Calculated properties

| Crystal | Space group | Case | Functional | Remark | Result |
|---|---|---|---|---|---|
| monoclinic Mg4NiO5 | C2/m | uud state | DD-RSH-CAM | - | net magnetization 0.07 μB/atom |
| tetragonal Mn3Fe3Pt2Ni2 | P4mm | 3 GPa | DFT-PBEsol | - | net magnetization 1.77 μB/atom |
| tetragonal OsSn2 | I4/mcm | - | OFR2 | - | N(E) within ~0.2 eV of EF 0.751 states/eV per atom |
| orthorhombic NiIn5 | Pmma | - | DFT-PBEsol | - | volume per atom 21.8 A^3/atom |
| orthorhombic AgAlSe2 | Amm2 | - | mBEEF | doubtful: it includes the strain energy of another functional's geometry | formation enthalpy -0.56 eV atom⁻¹ |
| tetragonal C6H8FNO2 | P41 | - | HSE06+D3 | - | calculated smallest valence-to-conduction band gap at the same k-point 7.015 eV |
| cubic Mg2Y6N | Fm-3m | - | r2SCAN+SOC | - | N(E) within ~0.2 eV of EF 0.800 states/eV per atom |
| tetragonal Ta5Mn4Ni | P4/mmm | under biaxial strain of +3% in the (001) plane, other dimensions fixed | MACE-MPA-0 (machine-learned potential) | - | strain energy Es 40.05 meV per atom; ⟨σ∥⟩ (tension positive) 13.63 GPa |
| rhombohedral Sr2AuAl | R3m | - | MACE-MPA-0 (machine-learned potential) | - | volume per atom 35.9 A^3/atom |
| orthorhombic CN6O | Pnma | 3 GPa | rev-vdW-DF2 | - | strong-absorption onset (α = 10 μm⁻¹) 3.451 eV; reflectivity at 589 nm 14.76 %; refractive index at a wavelength of 589 nm 2.247; extinction coefficient at 589 nm 0.000; refractive index at a wavelength of 193 nm 1.427; extinction coefficient at 193 nm 1.714 |
| monoclinic FeCo2Pt5Ni2 | P2/m | - | PBEsol+DMFT | - | long-time d-shell moment in the paramagnet (maximum over sites) 2.641 μ_B; maximum short-time (τ = 0) d-shell moment 2.857 μ_B |
| tetragonal Fe2AuCo2NiGa2 | P-4m2 | - | SevenNet-l3i5 (machine-learned potential) | - | volume per atom 12.8 A^3/atom |
| tetragonal CaAuAs | I41md | - | RPA@r2SCAN | - | formation enthalpy -0.80 eV atom⁻¹ |
| AgAlO2 | P63/mmc | +2.4% shear strain between [11-20] and [1-100] | GLLB-SC | - | electron band mass 0.53 m_0 |
| triclinic MgGaInSe2STe | P1 | - | hybrid DFT (HSE06) | - | calculated smallest valence-to-conduction band gap at the same k-point 2.274 eV; directionally averaged hole effective mass (harmonic mean) 0.382 m_0 |
| Zr2AuAl | I4/mmm | - | LAK | - | formation enthalpy -0.44 eV atom⁻¹ |